Simulation summary

A surface Hf atom (bonded to 6 O, and to N of the adsorbate; 0.9 Å below the adsorbate-free surface's top heavy atom; one of 2 alike) beside intact adsorbed Sn(NMe2)4 on bare, unpassivated (-111) surface of the monoclinic polymorph of HfO2 (adsorbed at an areal density of 0.76/nm²) was studied in r2SCAN ΔSCF on r2SCAN+rVV10 geometries (remark: its lab check passed, but had no case like this; its calibration, in a metal, may not carry over; less sure for a transition metal in a compound), where its Hf 4f7/2 binding energy (referenced to the vacuum level of the adsorbate-free surface, calibrated to one measured line) equals 21.34 eV.